Simulation summary

CrZrSbO6 (P42nm, tetragonal) by HSE06, on the structure from r²SCAN+U => clamped-ion dielectric permittivity ε(∞) 4.35
Li5Fe3Sb2O10 (P1, triclinic) by HSE06, on the structure from r²SCAN+U => clamped-ion dielectric permittivity ε(∞) 3.88
ScGa(BO3)2 (R-3, rhombohedral) by r²SCAN => clamped-ion dielectric permittivity ε(∞) 3.57, min. optical phonon freq. (Γ point) 211 cm-1, highest phonon frequency at Γ with the non-analytical term correction 1399 cm-1
pyrochlore praseodymium zirconate by r²SCANh => clamped-ion dielectric permittivity ε(∞) 4.23, min. optical phonon freq. (Γ point) 48 cm-1, highest phonon frequency at Γ with the non-analytical term correction 755 cm-1
Ba3Hf2O7 (I4/mmm, tetragonal) by B3LYP => clamped-ion dielectric permittivity ε(∞) 3.90, min. optical phonon freq. (Γ point) 64 cm-1, highest phonon frequency at Γ with the non-analytical term correction 668 cm-1
Ba3Lu4O9 (R3, rhombohedral) by r²SCAN => clamped-ion dielectric permittivity ε(∞) 4.03
Mg2Cd2TeS3 (C2, monoclinic) by HSEsol => clamped-ion dielectric permittivity ε(∞) 4.90, min. optical phonon freq. (Γ point) 59 cm-1, highest phonon frequency at Γ with the non-analytical term correction 387 cm-1
Ba3NiO4 (R-3c, rhombohedral) by PBEsol+U, on the structure from r²SCAN => clamped-ion dielectric permittivity ε(∞) 4.49
Cu2SiSe3 (P31, trigonal) by r²SCAN => clamped-ion dielectric permittivity ε(∞) 10.17
AgBi3O6 (P2/m) by r²SCANh => clamped-ion dielectric permittivity ε(∞) 6.66, min. optical phonon freq. (Γ point) 7 cm-1, highest phonon frequency at Γ with the non-analytical term correction 613 cm-1
wurtzite beryllium oxide (P63mc, hexagonal) by HSEsol => clamped-ion dielectric permittivity ε(∞) 2.95, min. optical phonon freq. (Γ point) 338 cm-1, highest phonon frequency at Γ with the non-analytical term correction 1131 cm-1; vs lab value: electronic permittivity = 2.95 (square of refractive index)
alpha-PbO2-type titanium dioxide by r²SCANh => clamped-ion dielectric permittivity ε(∞) 6.18, min. optical phonon freq. (Γ point) 150 cm-1, highest phonon frequency at Γ with the non-analytical term correction 874 cm-1; vs lab value: TiO2 (rutile, P42/mnm): electronic permittivity = 7.3 (square of refractive index)
lithium nitrate (R-3c, rhombohedral) by r²SCANh => clamped-ion dielectric permittivity ε(∞) 2.51, min. optical phonon freq. (Γ point) 138 cm-1, highest phonon frequency at Γ with the non-analytical term correction 1543 cm-1
Gd3YO6 (R-3, rhombohedral) by HSE06, on the structure from r²SCAN => clamped-ion dielectric permittivity ε(∞) 3.68
K2Cd2Si2O7 (P-31m, trigonal) by PBE0 => clamped-ion dielectric permittivity ε(∞) 3.01, min. optical phonon freq. (Γ point) 74 cm-1, highest phonon frequency at Γ with the non-analytical term correction 1045 cm-1
TlAs3O8 (C2/c, monoclinic) by HSE => clamped-ion dielectric permittivity ε(∞) 3.12, min. optical phonon freq. (Γ point) 14 cm-1, highest phonon frequency at Γ with the non-analytical term correction 927 cm-1